DFT results

Calculations on LiZn2InSe4 in I-42m with PET-OMAD-S (machine-learned potential) yield a heat of formation of -0.75 eV/atom.

With PBEsol, we obtain for PbSiGe2 in Cm, No. 8 a heat of formation of 0.23 eV/atom.

With r²SCAN+rVV10, we obtain for Sc5Al2N7 in C2/m, No. 12 (remark: doubtful: it includes the strain energy of another functional's geometry) a heat of formation of -1.98 eV/atom.

With PBEsol, we obtain for AgCuIn2Se4 in Aem2, No. 39 a heat of formation of -0.32 eV/atom.

Calculations on GeSi2O6 in C222, No. 21 with PBEsol yield a heat of formation of -2.46 eV/atom.

With r²SCAN, we obtain for WIrO4 in P-6m2 (remark: doubtful: it includes the strain energy of another functional's geometry) a heat of formation of -0.87 eV/atom.

Calculations on SrGaGeH in P3m1, No. 156 with PET-OMat-S+D3(BJ) (machine-learned potential) yield a heat of formation of -0.54 eV/atom.

Calculations on LaMnAg2 in P4/mmm, No. 123 with PET-OMat-S (machine-learned potential) yield a heat of formation of 0.05 eV/atom.

With LAK, we obtain for AgCu3Ni2Sn2 in Pmm2, No. 25 (remark: doubtful: it includes the strain energy of another functional's geometry) a heat of formation of 0.16 eV/atom.

With PBE+U, we obtain for LiRh3Ni2O8 in Cm a heat of formation of -1.33 eV/atom.

Calculations on PdPtGe2 in P4mm, No. 99 (initial structure: P4mm) with MACE-MPA-0 (machine-learned potential) yield a heat of formation of -0.38 eV/atom.

Calculations on HfMo2N3 in P6_3/mmc, No. 194 with PBE yield a heat of formation of -0.69 eV/atom.